Calculated properties

We ran r2SCAN on an O atom (bonded to 2 In and 1 Zn; to 3 In and 1 Zn without the defect; 3.61 Å from the defect) at interstitial H (charge +1; as a hydroxyl; nearest metals Zn at 2.4 Å, In at 2.7 Å, In at 2.7 Å, Zn at 2.8 Å and In at 2.9 Å) in In-Zn-O in the amorphous phase (In:Zn at. ratio 2:1) (remark: such values missed their lab check; a learned potential made the glass; includes a lasting rearrangement of the glass) and found that its C_Q(¹⁷O) is -2.62 MHz and its quadrupolar asymmetry is 0.34.